Computed values

When Ti substituting for Mn in MnCoPd3Ni3 in P4mm (1 in 4) is calculated with GGA-PBEsol, the ΔE_sub is -1.69 eV.
When Ge_S (site 3 of 3) in Ta2PdS6 in C2/m (1/18 substitution) is calculated with r2SCAN-L (remark: doubtful: it includes the strain energy of another functional's geometry), the ΔE_sub is 2.56 eV.
When Hf_Nb (next to 3 S and 3 Se) in ordered LiNbSe1.5S0.5 in P3m1 (1/8 substitution) is calculated with HSE (remark: doubtful: it includes the strain energy of another functional's geometry), the ΔE_sub is -0.69 eV.
When Ge_Al (site 2 of 2) in ordered In0.5Ga0.125Al0.375P in Cm (1/6 substitution) is calculated with SevenNet-l3i5 (machine-learned potential), the ΔE_sub is 1.28 eV.
We ran r2SCAN+rVV10 on Hf_Ti in TiTa6W in Pm-3 (1/4 substitution) and found that its ΔE_sub is 0.42 eV.
When As_P in U2PN2 in P-3m1 (1/6 substitution) is calculated with HSE (remark: doubtful: it includes the strain energy of another functional's geometry), the ΔE_sub is -0.13 eV.
When In substituting for Mg in Mg3RhPd2Ga3 in P-62m (1 in 9) is calculated with DFT-LDA (remark: doubtful: it includes the strain energy of another functional's geometry), the ΔE_sub is 0.47 eV.
We ran HSE on Zn_Cd in cadmium fluoride in P42/mnm (1/8 substitution) (remark: doubtful: it includes the strain energy of another functional's geometry) and found that its ΔE_sub is -0.37 eV.